amorphous InGaZnO4 of low density (5.53 g/cm³), Zn atom (bonded to 3 O; 3.79 Å from the defect) at interstitial H (charge -1; as H on metal; nearest metals Ga at 1.6 Å, Zn at 1.7 Å, Ga at 3.1 Å, Ga at 3.1 Å and Ga at 3.1 Å); HSE06 on r2SCAN geometries (remark: such values missed their lab check; a learned potential made the glass; usually not the lowest form at this charge); ⁶⁷Zn quadrupole coupling constant (C_Q): 50.8 MHz